Calculated properties

formula; space group; system; functional; remark; formation energy [eV]
GaAl5N6; P3m1, trigonal; neutral vacancy on the Al sublattice (site 5 of 5), 48-atom cell, from the pure elements; PBEsol; -; 9.50
Na2NiTiO4; P2/m, monoclinic; neutral Ni antisite on the Na site (site 2 of 2), 32-atom cell, from the pure elements; PBE; doubtful: the cell's symmetry or starting geometry may have kept it from a lower structure; 3.92
LiCaN; Pnma; neutral Ca vacancy, 24-atom cell, from the pure elements; WC; doubtful: it includes the strain energy of another functional's geometry; 4.39
ordered InP0.125As0.875; R3, rhombohedral; neutral P antisite on the As site (site 2 of 3), 32-atom cell, from the pure elements; vdW-DF-cx; doubtful: it includes the strain energy of another functional's geometry; 0.11
GeSi3; Pm; neutral Ge vacancy (site 3 of 3), 24-atom cell, Ge-rich; MACE-MPA-0 (machine-learned potential); doubtful: the cells may differ in a second way, such as a distortion that only some of them made, so their differences needn't come from the stated change; 2.91
Hf3ZrN4; P4/mmm; neutral Zr-on-Hf antisite (site 2 of 2), 32-atom cell, from the pure elements; AM05; doubtful: it includes the strain energy of another functional's geometry; -0.09
Ca2SnPCl3; P4/mmm, tetragonal; neutral Cu interstitial defect, 28-atom cell, from the pure elements; PET-OMAD-S (machine-learned potential); -; 2.82
ordered Sc0.5Al0.5N; Cmmm, orthorhombic; neutral vacancy on the Al sublattice, under +1.6% of biaxial strain in the (110) plane ({100} on the underlying cubic axes), 32-atom cell, from the pure elements; PBEsol; -; 6.31
ZrSnSe4; Imma, orthorhombic; neutral Se antisite on the Sn site, 24-atom cell, from the pure elements; PBE; -; 1.45
L11 PtCu; R-3m; neutral Pt-on-Cu antisite, 32-atom cell, Pt-rich; PBE; -; 0.04
CdZn3O4; P3m1; neutral Cd vacancy (site 2 of 2), 48-atom cell, from the pure elements; r2SCAN+D3(BJ); -; 5.09
β-Sn3N4; P63/m; neutral Cu interstitial, 28-atom cell, N-rich; PBE+D3(BJ); doubtful: it includes the strain energy of another functional's geometry; 1.08
antiperovskite MgCNi3; -; neutral vacancy on the C sublattice, 35-atom cell, from the pure elements; r2SCAN; doubtful: it includes the strain energy of another functional's geometry; 0.06
rutile germanium oxide; P42/mnm, tetragonal; neutral vacancy on the Ge sublattice, 24-atom cell, O-rich; PBE; -; 6.10
Cs2NaCl3; P-3m1, trigonal; neutral vacancy on the Na sublattice, 24-atom cell, from the pure elements; PBEsol; -; 4.77
SrCaSTe; R3m, rhombohedral; neutral S antisite on the Te site, 28-atom cell, from the pure elements; MACE-MPA-0+D3(BJ) (machine-learned potential); -; -0.97
Tl3SbS3; R3m, rhombohedral; neutral vacancy on the Sb sublattice, 28-atom cell, from the pure elements; PBE; doubtful: it includes the strain energy of another functional's geometry; 3.08
lautite (CuAsS); Pnma, orthorhombic; neutral vacancy on the As sublattice, 24-atom cell, from the pure elements; PBEsol; -; 1.43
ordered MoSe1.25S0.75; P1, triclinic; neutral Se antisite on the Mo site (site 4 of 4), 24-atom cell, from the pure elements; PBE+D3(BJ); doubtful: it relaxed to a cell whose proportions differ from the given one's by over 8%; 5.45
ferroelectric LiNbO3; R3c; neutral Li-on-Nb antisite, 40-atom cell, from the pure elements; SCAN; doubtful: it includes the strain energy of another functional's geometry; 11.63
tetragonal PbTiO3; P4mm; neutral O vacancy (2-fold site), under +0.5% of biaxial strain in the (001) plane, 30-atom cell, from the pure elements; SevenNet-l3i5 (machine-learned potential); -; 4.92
PtNiAl2; I4/mmm, tetragonal; neutral Ni antisite on the Al site (site 2 of 2), 32-atom cell, from the pure elements; LDA; doubtful: it includes the strain energy of another functional's geometry; 1.37
WMoSe3Te; P3m1, trigonal; neutral vacancy on the Se sublattice (site 3 of 3), 24-atom cell, from the pure elements; SevenNet-0+D3(BJ) (machine-learned potential); -; 3.22
rhombohedral germanium monoselenide; -; neutral Ge antisite on the Se site, 32-atom cell, Ge-rich; LDA; -; 1.28